compound  symmetry  case  functional  remark  result
an O vacancy in amorphous InGaZnO4  -  mean over O sites bonded to 1 Ga + 2 Zn  r2SCAN  a learned potential made the glass; not checked against measurements  energy relative to the average O site, charge +2 -0.07 eV
cubic Mo  Im-3m  substitutional Zr on the Mo site at the 1/2⟨111⟩ edge dislocation, dislocation with b = 1/2⟨111⟩ lying along ⟨112⟩ in the (110) slip plane, defect–image distance 7.7 Å along the line  RPBE on PBEsol geometries  the same calculation in r2SCAN missed its lab check in other metals  defect–dislocation binding energy, positive for attraction 0.92 eV
gas-phase reaction Ge(NMe2)(OiPr)3 → Ge(OiPr)3 + NMe2  -  -  a collision-limit estimate on r2SCAN-D4//PBE0-D3(BJ)  not checked against measurements  log10 of an upper bound on the high-pressure rate constant in s⁻¹ at 200 °C -10.6; log10 of an upper bound on the high-pressure rate constant in s⁻¹ at 300 °C -5.2; log10 of an upper bound on the high-pressure rate constant in s⁻¹ at 400 °C -1.4
CH2CNHC(a) → CH2CNC(a) + H(a) on the Ni(111) facet  -  -  rev-vdW-DF2  not checked against measurements  ΔrE for separately adsorbed species -0.05 eV